r2SCAN molecular dynamics gives one impact of a neutral 35 eV Ar atom on initially bare Si(100), with buckled dimers (p(2×2)), after adding 10.2 Cl per nm² (incident along the normal, aimed at a point 0.1 Å from the middle of the widest gap between the top atoms, on a line that passes 0.29 Å from Cl 1.1 Å below the top and 0.60 Å from Si 3.0 Å below the top, slab at 0 K, depths below the host's highest atom, negative above it) (remark: one trajectory, not a mean) a slab KE at t = 45.7 fs of 28.41 eV, a slab KE at t = 68.7 fs of 18.91 eV, a slab KE at t = 104.6 fs of 12.67 eV, a slab KE at t = 142.7 fs of 11.88 eV, a slab KE at t = 220.7 fs of 11.65 eV and a slab KE at t = 259.5 fs of 12.39 eV.